Computed values

crystal & symmetry & case & theory & remark & result \\
\hline
Ag3AsS4 & I-42m & (100) surface, 14.1 Å film & PET-OMat-S+D3(BJ) (machine-learned potential) & - & γ$_{surf}$ 0.52 J m-2 \\
F$_{2}$O$_{6}$P$_{2}$Zr & P-3, trigonal & F$_{i}$ (q = 0), 33-atom supercell & r²SCAN+D3(BJ) & - & largest on-site spin moment 0.109 Bohr magnetons \\
Au$_{5}$Ca$_{6}$Pd & C2/m, monoclinic & Zr$_{Ca}$ (next to 6 Au and 2 Pd), 1 out of 18 & HSE06 & doubtful: it includes the strain energy of another functional's geometry & substitution energy E$_{sub}$ 0.35 eV \\
ScHf2ZrN4 & P2/m & neutral Hf vacancy (site 1 of 2), 32-atom cell, from the pure elements & r²SCAN & - & E$_{form}$ 2.77 eV \\
BaBi$_{4}$In & F-43m, cubic & Mg$_{In}$, 1 out of 4 & PET-OMAD-S (machine-learned potential) & - & substitution energy E$_{sub}$ 0.23 eV \\
AsBBaIr$_{2}$ & I4mm, tetragonal & - & HSE06 & doubtful: it includes the strain energy of another functional's geometry & ΔH$_{f}$ -0.70 eV/atom \\
KNaCuS2 & Cmc21 & - & HSE06 & doubtful: it includes the strain energy of another functional's geometry & ΔH$_{f}$ -0.74 eV/atom \\
Hg$_{2}$U & P6/mmm, hexagonal & (10-10) facet, film 17.6 angstroms in thickness & PBEsol+SOC & - & net magnetization 1.03 μ_B/atom \\
SrCaPtAu & F-43m & (110) surface, 10.2 Å film & HSE06 & - & computed energy gap 0.00 eV \\
FeTaTe$_{2}$ & P3m1, trigonal & 2D sheet, 1L & rVV10 & - & D(E) averaged from about 0.2 eV below to about 0.2 eV above E$_{F}$ 0.462 states/eV per atom; spin polarisation of the electronic states near the Fermi level -64.26 %; largest on-site spin moment 1.081 Bohr magnetons \\
GeMgYb & Pnma, orthorhombic & Mg$_{Ge}$ (q = 0), 24-atom supercell, elemental reference states & PBEsol & - & E$_{form}$ 2.57 eV \\
Co$_{2}$Sn$_{3}$ & P6$_{3}$/mmc, hexagonal & - & MACE-MPA-0 (machine-learned potential) & - & bulk modulus 105 GPa \\
CaSb$_{2}$Ti & R-3m, rhombohedral & Hf$_{Ti}$, Hf doping level: 14.3% & r²SCAN+SOC & - & D(E) averaged from about 0.4 eV below to about 0.4 eV above E$_{F}$ 0.401 states/eV per atom \\
GaMn$_{2}$W & P4/mmm, tetragonal & (110) facet, film 6.3 angstroms in thickness & HSE06 & - & computed energy gap 0.00 eV \\
Ca2Ga7Ge & P-4m2 & neutral Ca vacancy, 30-atom cell & HSE06 & - & D(E) averaged from about 0.4 eV below to about 0.4 eV above E$_{F}$ 0.207 states/eV per atom \\
HOSeY & P2$_{1}$/m, monoclinic & (010) facet, film 17.8 angstroms in thickness & PBEsol & - & CBM depth below vacuum 2.53 eV \\
CaSeO3 & P21/c & H substituting for O (site 2 of 3), 1 in 24 & HSE06 & - & substitution energy E$_{sub}$ 4.44 eV \\
SiSbTe3 & R-3, rhombohedral & - & LMBJ & - & CBM effective mass 0.14 m0 \\
WSe2 & P-6m2 & neutral W vacancy (site 3 of 3), 36-atom cell, Se-rich & rVV10 & - & E$_{form}$ 2.74 eV \\
AgCl$_{6}$CoRb$_{2}$ & P-3m1, trigonal & (10-10) facet, film 17.8 angstroms in thickness & TM & doubtful: it includes the strain energy of another functional's geometry & γ$_{surf}$ 0.15 J m-2 \\
La8Sb2SeS5 & Fmmm & - & vdW-DF2 & doubtful: it includes the strain energy of another functional's geometry & ΔH$_{f}$ -1.96 eV/atom \\
TaMoN & Cm & (010) surface, 4.4 Å film & PBEsol+DMFT & - & largest screened d-shell local moment in the paramagnetic phase 0.136 Bohr magnetons; highest instantaneous on-site magnetic moment of the d electrons 1.782 Bohr magnetons; ratio of the quasiparticle effective mass to the band mass 1.083 \\
O$_{4}$SiSr$_{2}$ & P2$_{1}$/m, monoclinic & (100) facet, film 10.4 angstroms in thickness & PBEsol & - & IP 5.60 eV \\
Nb$_{2}$Sn$_{3}$Zr$_{3}$ & P6$_{3}$/mcm, hexagonal & V$_{Nb}$ (q = 0), 32-atom supercell, elemental reference states & PBEsol & - & E$_{form}$ 1.64 eV \\
Al$_{5}$W & P6$_{3}$22, hexagonal & Nb$_{W}$, 1 out of 6 & SCAN+rVV10 & doubtful: it includes the strain energy of another functional's geometry & substitution energy E$_{sub}$ -0.66 eV \\
MgCd3Zn2O6 & Cm & Al substituting for Zn (site 1 of 2), 1 in 4 & r²SCAN & - & computed maximum bandgap in the neighbourhood of the Fermi energy 0.750 eV; computed E$_{LUMO}$ − E$_{HOMO}$ 0.000 eV \\
Br$_{2}$Cl$_{4}$PtRa & C2, monoclinic & - & r²SCAN & doubtful & CBM effective mass 0.52 m0 \\
CaLa2ZrO6 & P21/c & - & PBEsol & - & ΔH$_{f}$ -3.44 eV/atom \\
C$_{2}$GaGeMo$_{4}$ & P-6m2, hexagonal & Zn$_{Ge}$, 1 out of 4 & r²SCAN+SOC & doubtful: it includes the strain energy of another functional's geometry & substitution energy E$_{sub}$ 0.00 eV \\
GeN$_{2}$OSi & Pc, monoclinic & S$_{N}$ (site 1 of 4), 1 out of 16 & HSE06 & - & computed maximum bandgap in the neighbourhood of the Fermi energy 2.320 eV; computed E$_{LUMO}$ − E$_{HOMO}$ 1.242 eV; total magnetization of the cell 1 Bohr magnetons; largest on-site spin moment 0.187 Bohr magnetons \\
ISe$_{12}$Ta$_{3}$ & P4/mnc, tetragonal & - & PET-OMat-S (machine-learned potential) & - & elastic modulus C$_{44}$ 1.85 GPa; Poisson's ratio from the Hill-averaged bulk and shear moduli 0.304 \\
Al$_{5}$As$_{3}$GaSb$_{3}$ & Pm, monoclinic & Sb$_{Ga}$ (q = 0), 48-atom supercell, elemental reference states & r²SCAN & - & E$_{form}$ 2.12 eV \\